Simulation summary

TASK run on H-decorated B_Si near the (001) Si–Si4O5N2 interface, 7.7 Å on the silicon side of interface no. 1 (remark: one site in one model; one charge is only metastable; the same calculation in HSE06 missed its lab check) finished: transition level above valence band of Si (0/-1) = 1.19 eV
DFT-r2SCAN run on an O vacancy near the interface of Hf0.5Zr0.5O2/SiO2 on Si(001), 1.7 Å into the amorphous Hf0.5Zr0.5O2 from interface 2, the first interface of SiO2 with Hf0.5Zr0.5O2, at a site bonded to 3 Hf (remark: one site in one model; a metastable level in HSE06; not converged with the cell's size; a lower structure may be missing; the same calculation in HSE06 missed its lab check) finished: transition level above valence band of Si (+2/+1) = 0.40 eV
HISS run on Si vacancy near the SiO2/Si(111) interface, site with 4 bonded Si neighbours, 1.5 Å into Si from interface 2 (remark: one site in one model; one charge is only metastable; the defect moves or rebonds away from this site; the same calculation in HSE06 missed its lab check) finished: transition level above valence band of Si (+2/+1) = -0.32 eV
HISS run on Si vacancy with added H near the interface of HfO2/SiO2 on Si(001), 3.0 Å inside the Si from interface 1, where its top (001) surface meets SiO2 (remark: one site in one model; one charge is only metastable; the same calculation in HSE06 missed its lab check) finished: transition level above valence band of Si (-1/-2) = 1.66 eV
TASK run on O vacancy near the interface of ZrO2/SiO2 on Si(001), depth 3.7 Å into a-ZrO2 from the second SiO2–ZrO2 interface (interface 3), bonded to 3 Zr (remark: one site in one model; a metastable level in HSE06; a lower structure may be missing; the same calculation in HSE06 missed its lab check) finished: transition level above valence band of Si (+2/+1) = 0.52 eV
DFT-HSE06 run on an O vacancy with added H near the interface of HfO2 on Si(001), 1.1 Å into the amorphous HfO2 from interface 1, the upper (001) face of Si against HfO2 (remark: one site in one model; one charge is only metastable; this method missed its lab check) finished: transition level above valence band of Si (+1/0) = 1.53 eV
HISS run on vacant N site with H introduced at the defect near the boundary between Si2N2O and (001)-oriented Si, 0.2 Å on the silicon side of interface no. 1 (remark: one site in one model; a metastable level in HSE06; the passivant doesn't stay bonded at the defect; includes a wider rearrangement of the stack; its depth differs with its charge; the same calculation in HSE06 missed its lab check) finished: transition level above valence band of Si (+2/+1) = 0.19 eV
TASK run on interstitial H near the Si3N4/Si(111) interface, 5.8 Å into Si from interface 1, 2 Si bonds at q = +1, 1 Si bonds at q = -1 (remark: one site in one model; a metastable level in HSE06; the same calculation in HSE06 missed its lab check) finished: transition level above valence band of Si (+1/0) = 0.69 eV, transition level above valence band of Si (0/-1) = 0.59 eV